First-principles data

| compound | space group | theory | result |
|---|---|---|---|
| Al₂Si₂O₇ | C2/c, No. 15 | r2SCAN+U | four-phonon contribution to the total scattering rate of heat-carrying phonons at 300 K (BTE, r2SCAN+U) 7.7 %; enhancement of lattice thermal conductivity by isotopic purification at 300 K (r2SCAN+U) 0.3 % |
| Mg₁₄FeVO₁₆ | Pmmm, No. 47 | r2SCAN+U | largest atom-resolved magnetic moment 3.40 μ_B; magnetization 0.00 T; energy of the lowest non-ferromagnetic order relative to the ferromagnetic state -48 meV per magnetic atom |